Calculations on interstitial Cu in C [Fd-3m] (charge +1) with DFT-r2SCAN (remark: rough, as a distortion around the defect is nearly unstable) yield a Cu–C bond-stretching stiffness for each of the 4 C atoms closest to Cu of 26.6 eV/Å² and a bond-stretching force constant k between Cu and its 5th through 10th closest C atoms of 10.8 eV/Å². With optB88-vdW//rev-vdW-DF2, we obtain for the elementary step CH<sub>2</sub>CHC* → CHCHC* + H* at the Al/Sc-terminated (111) surface of Al<sub>3</sub>Sc (remark: the same calculation in rev-vdW-DF2 missed its lab check) a forward activation barrier from the adsorbed reactant of 0.55 eV. Calculations on an isolated system of one neutral indium atom and one neutral rhenium atom (collision: head-on, energy: CM frame, electronic state: lowest found) with scalar-relativistic LDA (remark: not checked against measurements; lacks spin-orbit coupling, which matters here) yield an internuclear separation at closest approach for E = 1 eV of 2.031 Å, an internuclear separation at closest approach for E = 3 eV of 1.931 Å, an internuclear separation at closest approach for E = 10 eV of 1.746 Å, an internuclear separation at closest approach for E = 30 eV of 1.513 Å and an internuclear separation at closest approach for E = 100 eV of 1.231 Å. Calculations on an O atom (bonded to 1 In and 3 Zn; 3.90 Å from the defect) at an O vacancy holding one H (charge +1; as H on metal; the missing O was bonded to 3 In and 1 Zn; nearest metals In at 2.1 Å, In at 2.1 Å, In at 2.5 Å, Zn at 2.7 Å and Ga at 3.1 Å) in amorphous InGaZnO<sub>4</sub> quenched at 3 K/ps with HSE06 on r2SCAN geometries (remark: such values missed their lab check; a learned potential made the glass) yield a ¹⁷O quadrupolar coupling constant C_Q of -2.04 MHz. With rev-vdW-DF2//r2SCAN+rVV10, we obtain for the removal of one surface atom as H2O(g) on originally adsorbate-free (111) facet of bixbyite Y<sub>2</sub>O<sub>3</sub> after an uptake of 4.6 HF per nm² (surface area of 1.94 nm² per cell) (remark: not checked against measurements; a rebuilt layer, which a real surface needn't reach; an upper bound) a removal energy at the easiest site found, with any ligands taken from the surface of 1.65 eV. Calculations on SrAu<sub>2</sub>Ge<sub>2</sub> [I4/mmm] (r2SCAN-relaxed structure) with HSE06 + Boltzmann transport with a constant mean free path (remark: the same calculation in r2SCAN missed its lab check) yield an ordinary Hall coefficient for B ∥ a and ω<sub>cτ</sub> ≪ 1 at 295 K (R<sub>H</sub> < 0 for electrons) of 1.41 ×10⁻¹⁰ m³/C, a low-field ordinary R<sub>H</sub> (295 K, H ∥ c) of -1.13 ×10⁻¹⁰ m³/C and a directionally averaged low-field Hall coefficient R<sub>0</sub> at T = 295 K of 0.565 ×10⁻¹⁰ m³/C. Calculations on the aqueous cleavage of the Si-N bond of Si(OH)3-NHSi(CH3)3 (a cluster model of SiCN) by F⁻ (3 further explicit waters, etchant at 1 mol/L, associative path) with LC-ωPBE-D3(BJ)/SMD//B3LYP-D4 (remark: this method missed its lab check) yield a TS4 Gibbs energy ΔG referenced to the separate reactants at 25 °C (Si–N bond rupture) of 49.3 kJ mol⁻¹ and a Gibbs free energy of the product complex relative to the separated reactants at 25 °C of 8.9 kJ mol⁻¹. Calculations on TiI4 on amorphous HfO2 with 6.7 OH/nm² (not dissociated, surface concentration 0.84E14 cm-2) with r2SCAN+rVV10 (remark: not checked against measurements; one small patch, and a learned potential made the glass) yield an adsorption energy E<sub>ads</sub> (negative = exothermic) of -2.18 eV. With ωB97M-V//ωB97X-D3(BJ), we obtain for the gas-phase dissociation TiF4(CO) → TiF4 + CO (remark: not checked against measurements) a bond strength (BDE, 0 K) of 0.12 eV. Calculations on the reaction O-H* + SiMe3(NHSiMe3) → O-SiMe3* + SiMe3(NH2) (SiMe3(NHSiMe3) = hexamethyldisilazane) on methylated amorphous SiO2 (a model of SiOCH), with 2.8 Si-CH3 and 1.4 OH per nm² (1.45 nm² cell, gas at 10 Pa) with transition-state theory on r2SCAN+rVV10 (remark: this method missed its lab check on sticking probabilities; one patch of a glass that a learned potential made; the slab may have a lower form) yield a log10 of the net rate per site in s⁻¹ at 150 °C, ignoring competing reactions of -2.6, a log10 of the net rate per site in s⁻¹ at 250 °C, ignoring competing reactions of -2.8, a log10 of the net rate per site in s⁻¹ at 350 °C, ignoring competing reactions of -2.8 and a log10 of the net rate per site in s⁻¹ at 450 °C, ignoring competing reactions of -2.9. With DFT-r2SCAN, we obtain for an O atom (bonded to 4 In; 2.81 Å from the defect) at an O vacancy holding two H (charge +2; as one H on metal and a hydroxyl; the missing O was bonded to 2 In, 1 Ga and 1 Zn; nearest metals Ga at 1.8 Å, In at 2.2 Å, Zn at 2.5 Å, In at 2.5 Å and In at 3.6 Å) in amorphous indium gallium zinc oxide with an atomic ratio of In:Ga:Zn = 2:3:1 (remark: such values missed their lab check; a learned potential made the glass) a ¹⁷O quadrupolar coupling constant C_Q of 3.16 MHz and an EFG asymmetry parameter η of 0.64. With r2SCAN+rVV10, we obtain for the reaction Si-O + NH3 → Si-NH2 + H-O of one molecule with one Si-O bond in BPSG dielectric containing three boron and two phosphorus atoms per 14 silicon atoms (represented by Si<sub>28</sub>B<sub>6</sub>P<sub>4</sub>O<sub>75</sub>) (representative scissile bond of 1.61 Å, attacked Si center 4-fold coordinated by O, departing O 2-fold by Si with a bond angle of 150°) (remark: barely checked against measurements; the glass is a bond-switching model; other bonds change too; probably about 0.2 eV too low, to judge by coupled cluster on molecules; includes the molecule's move from another atom, where it may react more easily) a reaction barrier measured from the molecule's most stable state beside the bond of 2.22 eV.